Within DFT (PBEsol), the (100) surface of In2PAs (Pca21) (7.3 Å film) is found to have a surface energy of 0.37 J/m².